Compound & Symmetry & Case & Theory & E_surf [J/m^2] \\
\hline
CuHfSi(001) surface & Pnma & - & DFT-r2SCAN & 2.07 \\
Fe3Al2Si3 & P-1 & (010) surface, no spin & DFT-r2SCAN & 2.00 \\
AlCaLaO4(101) surface & I4mm & - & DFT-r2SCAN & 1.47 \\
P4O7Se & P-1 & (010) surface & r²SCAN+D4 & 0.13 \\